Simulation summary

- Si(111)–CH3 (one Si–CH3 bond on each surface Si), F atom (bonded to Si of the surface) of reacted F2 (split into CH3F (with CH3 from the slab, with no bond to the surface) and F (on Si)), at a coverage of 0.87/nm²: r2SCAN+rVV10 (remark: other products may be lower) bond length F-Si (to the surface) 1.64 Å, height above the adsorbate-free surface's top heavy atom -0.4 Å
- quartz (silicon(IV) oxide) (space group P3221), F-Sn pair (F_{O}–Sn_{Si}), q = 0, point group C1: RPBE at r2SCAN's lattice bond length F-Si (at the defect) 1.594 Å